Calculated properties

Q: What does r2SCAN+rVV10 give for orthorhombic Ge10 Li8 Pr7 in Cmmm, no. 65?
A: The density is 5.68 g/cm³, the energy above competing phases is -1 meV/atom and the states at Fermi level is 0.14 per eV per atom.

Q: What does r2SCAN give for monoclinic In6 S7 in P21/m, no. 11?
A: The density is 4.98 g/cm³, the energy above competing phases is 23 meV/atom and the cohesive energy is 3.40 eV/atom.

Q: What does r2SCAN+U give for orthorhombic Cu2 O5 Sc2 in Pna21, no. 33?
A: The density is 4.89 g/cm³ and the energy above competing phases is 27 meV/atom.

Task: estimate the r2SCAN+rVV10 result for monoclinic Cd1 O3 Zn2 in Cc, no. 9.
Answer: density 6.21 g/cm³, energy above competing phases 57 meV/atom and cohesive energy 3.70 eV/atom

As measured, Al7 Cr1 (orthorhombic) has a density of 3.027 g/cm³ (X-ray).
Q: What does r2SCAN give for orthorhombic Al7 Cr1 in Cmmm, no. 65?
A: The density is 3.23 g/cm³, the energy above competing phases is 39 meV/atom, the cohesive energy is 3.64 eV/atom and the states at Fermi level is 0.37 per eV per atom.

Q: What does r2SCAN give for Cr3GaN in P-4m2?
A: The density is 6.35 g/cm³, the energy above competing phases is 45 meV/atom, the cohesive energy is 3.97 eV/atom and the states at Fermi level is 0.48 per eV per atom.

Q: What does r2SCAN+rVV10 give for brownmillerite Sr2In2O5 in Ima2, no. 46?
A: The density is 5.80 g/cm³, the energy above competing phases is 61 meV/atom and the cohesive energy is 5.02 eV/atom.

Task: estimate the r2SCAN result for monoclinic N3 Sc1 Zr2 in C2/m, no. 12.
Answer: density 6.31 g/cm³, energy above competing phases 5 meV/atom, cohesive energy 7.01 eV/atom and states at Fermi level 0.27 per eV per atom

Q: What does r2SCAN+rVV10 give for rhombohedral In1 Sn4 Te5 in R-3m, no. 166?
A: The density is 6.54 g/cm³, the energy above competing phases is 17 meV/atom, the cohesive energy is 3.20 eV/atom and the states at Fermi level is 0.31 per eV per atom.

Task: estimate the r2SCAN+rVV10 result for AgCdInS3 in Cm.
Answer: density 4.86 g/cm³, energy above competing phases 20 meV/atom and cohesive energy 3.34 eV/atom

Task: estimate the r2SCAN+rVV10 result for Sc3SnO in P4/mbm.
Answer: density 5.12 g/cm³, energy above competing phases 51 meV/atom, cohesive energy 5.45 eV/atom and states at Fermi level 0.62 per eV per atom

Task: estimate the r2SCAN result for tetragonal Ag4 Hf3 in I4/mmm, no. 139.
Answer: density 12.12 g/cm³, energy above competing phases 27 meV/atom, cohesive energy 4.43 eV/atom and states at Fermi level 0.32 per eV per atom